Compound, Symmetry, System, Theory, Remark, Result
In3 Rh2 Ti3, #189, isolated Mn solute atom, r²SCAN, it replaces In, ΔH_sol at saturation 0.52 eV; solute relaxation volume -3.8 Å³ per solute atom; impurity moment μ_imp 4.1 μB
Au3 Ba1 Ge1(100) surface, #129, "terminated by BaAuGe over 2 Au and, on the other side, terminated by 2 Au over BaAuGe", r²SCAN, -, surface energy averaged over both terminations 0.64 J m⁻²; mean tensile surface stress τ (in-plane average) 0.9 N/m